DFT results

H2MnOCl2 [No. 62], (100)-oriented surface, film 8.9 angstroms in thickness by PBEsol+U → IP 6.20 eV
ruthenium bromide RuBr3 [No. 193] by rev-vdW-DF2 → density of states N(E) averaged over approximately EF ± 0.4 eV 0.722 states/eV per atom
Cd2CuP2O8 [No. 2], (001)-oriented surface, film 19.5 angstroms in thickness by TM → IP 6.37 eV
CoTeBr [Pmmn] by r2SCAN+rVV10 → volume per atom 23.1 Å^3/atom
Mg-Y-Ga compound MgY2Ga2 [No. 127], (100)-oriented surface, film 11.0 angstroms in thickness by PBEsol → surface formation energy 1.44 J/m^2
Ga3NAsSb [No. 8] by r2SCAN+SOC (remark: doubtful: it includes the strain energy of another functional's geometry) → enthalpy of formation -0.19 eV/atom
Sn5GeSe6 [No. 12] by PBEsol → bulk modulus 56 GPa
stannite Cu2ZnGeSe4 [I-42m], Li substituting for Ge, 1 in 4 by r2SCAN → cell parameter a 5.524 Å, c 11.38 Å, average distance from the impurity site to the 4 nearest atoms 2.431 Å, relative change in volume per atom -0.297 %
Sc4CS3 [I4/mmm], (100) surface, 12.6 Å film by HISS (remark: doubtful: it includes the strain energy of another functional's geometry) → surface formation energy 0.69 J/m^2
cesium thorium iodide Cs2ThI6 [No. 225], (111)-oriented surface, film 20.6 angstroms in thickness by HSE06 → EA 2.45 eV
magnesium tungsten nitride Mg3WN4 [No. 31], vanadium at the W position, 1 of 4 replaced by PBEsol → energy of substitution 1.49 eV
WSnS3Se [No. 25], Ga at the Sn position (next to 6 S), 12.5% Ga-doped by LDA → density of states N(E) averaged over approximately EF ± 0.4 eV 0.379 states/eV per atom
Mg2SeTe [No. 156] by PBEsol+D3(BJ) (remark: doubtful: it includes the strain energy of another functional's geometry) → enthalpy of formation -0.94 eV/atom
Bi2Si3O9 [P63/m], Ru substituting for Bi, 1 in 4 by HSE06 (remark: doubtful) → calculated largest energy gap near the Fermi level 2.401 eV
magnesium mercury sulfide MgHgS2 [No. 8] by PBEsol → electron effective mass 0.15 m₀
Ru-Fe-Co-Ga compound RuFeCoGa [No. 216], Pd at the Co position, 1 of 8 replaced by r2SCAN (remark: doubtful: two programs disagree under PBEsol) → net spin magnetic moment per cell 37.25 Bohr magnetons